{"compound": "SnAuAs", "space_group": "C2, no. 5", "method": "PET-OMat-S (machine-learned potential)", "bulk modulus B_0 [GPa]": 47}
{"compound": "ordered MnSe0.5Te0.5", "space_group": "P3m1, no. 156", "system": "on the lattice of Cd2SeTe", "method": "MACE-MPA-0 (machine-learned potential)", "bulk modulus B_0 [GPa]": 32}
{"compound": "La2Sb2O4I3Br", "space_group": "I4mm", "method": "r²SCAN+D3(BJ)", "hole effective mass (harmonic mean over directions) [m0]": 1.209}
{"compound": "Co4Ir2MoNb", "space_group": "Cmmm, no. 65", "method": "SevenNet-l3i5 (machine-learned potential)", "ΔH_f [eV/atom]": -0.17}